Simulation summary

At the PBEsol level, TaVW2 (Imm2) (remark: without LO-TO splitting) shows a maximum zone-center phonon frequency (no LO-TO splitting) of 271 cm^-1.
According to PET-OMat-S (machine-learned potential), orthorhombic KNaCu2Br4 (I222) (remark: without LO-TO splitting) has a maximum zone-center phonon frequency (no LO-TO splitting) of 293 cm^-1.
According to SevenNet-l3i5 (machine-learned potential), cubic TiNi4Pt (F-43m) (remark: without LO-TO splitting) has a maximum zone-center phonon frequency (no LO-TO splitting) of 416 cm^-1.
According to PBEsol, tetragonal SrMgSi3 (I-4m2) (remark: without LO-TO splitting) has a maximum zone-center phonon frequency (no LO-TO splitting) of 345 cm^-1.
At the r2SCAN level, triclinic Cd2SnPbGe2P2As2 (P1) (under biaxial strain of +1.6% in the (100) plane, other dimensions fixed) (remark: without LO-TO splitting) shows a maximum zone-center phonon frequency (no LO-TO splitting) of 311 cm^-1.
At the r2SCAN level, orthorhombic MgHfAg4 (Cmmm) (P = 6 GPa) (remark: without LO-TO splitting) shows a maximum zone-center phonon frequency (no LO-TO splitting) of 253 cm^-1.
At the PET-OMat-S (machine-learned potential) level, tetragonal V2Fe3Al (P4/mmm) (remark: without LO-TO splitting) shows a maximum zone-center phonon frequency (no LO-TO splitting) of 375 cm^-1.
According to PBEsol, orthorhombic Ta2O5 (Cmmm) (remark: without LO-TO splitting) has a maximum zone-center phonon frequency (no LO-TO splitting) of 855 cm^-1.
According to r2SCAN, trigonal Ta2Ru (P-3m1) (remark: without LO-TO splitting) has a maximum zone-center phonon frequency (no LO-TO splitting) of 207 cm^-1.
At the PBEsol level, HfZrRuZn (I4/mmm) (remark: without LO-TO splitting) shows a maximum zone-center phonon frequency (no LO-TO splitting) of 229 cm^-1.
At the r2SCAN level, orthorhombic WPd2 (Immm) (remark: without LO-TO splitting) shows a maximum zone-center phonon frequency (no LO-TO splitting) of 223 cm^-1.
According to GFN1-xTB (tight binding), luzonite-type InGa3P4 (remark: without LO-TO splitting) has a maximum zone-center phonon frequency (no LO-TO splitting) of 338 cm^-1.
At the HSE06 level, La2ScAg3 (P4/mmm) (remark: without LO-TO splitting) shows a maximum zone-center phonon frequency (no LO-TO splitting) of 170 cm^-1.
According to HSE06, tetragonal RhPd (I41/amd) (remark: without LO-TO splitting) has a maximum zone-center phonon frequency (no LO-TO splitting) of 242 cm^-1.
According to r2SCAN, monoclinic SnSi3 (Cm) ((001)-plane biaxial strain: +1.5%) (remark: without LO-TO splitting) has a maximum zone-center phonon frequency (no LO-TO splitting) of 474 cm^-1.
At the PBEsol level, tetragonal MnZnSi (P4/nmm) (remark: not the ground state; without LO-TO splitting) shows a maximum zone-center phonon frequency (no LO-TO splitting) of 385 cm^-1.
At the r²SCAN+rVV10 level, Sn2S3Se (Pm) (remark: without LO-TO splitting) shows a maximum zone-center phonon frequency (no LO-TO splitting) of 330 cm^-1.
At the SevenNet-0 (machine-learned potential) level, chalcopyrite AgInS2 (I-42d) (remark: without LO-TO splitting) shows a maximum zone-center phonon frequency (no LO-TO splitting) of 292 cm^-1.
At the PET-OMat-S+D3(BJ) (machine-learned potential) level, tetragonal Cd3Mn2SeTe4 (I-4m2) (lattice fixed to that of Cd3Zn2SeTe4) (remark: without LO-TO splitting) shows a maximum zone-center phonon frequency (no LO-TO splitting) of 222 cm^-1.
According to r2SCAN, tetragonal Rb2ScCl5 (P4/mmm) (remark: without LO-TO splitting) has a maximum zone-center phonon frequency (no LO-TO splitting) of 317 cm^-1.
At the PBEsol level, orthorhombic Ba3Ti2O7 (Fmm2) (P = 2.5 GPa) (remark: without LO-TO splitting) shows a maximum zone-center phonon frequency (no LO-TO splitting) of 622 cm^-1.
At the HSE06 level, cubic Sc4Sb3Se (Pm-3m) (remark: without LO-TO splitting) shows a maximum zone-center phonon frequency (no LO-TO splitting) of 240 cm^-1.
At the PBEsol level, tetragonal FeCo2Pt (P4/mmm) (remark: without LO-TO splitting) shows a maximum zone-center phonon frequency (no LO-TO splitting) of 247 cm^-1.
According to HSE06, orthorhombic HfTeH2 (Pmn21) (remark: without LO-TO splitting) has a maximum zone-center phonon frequency (no LO-TO splitting) of 1340 cm^-1.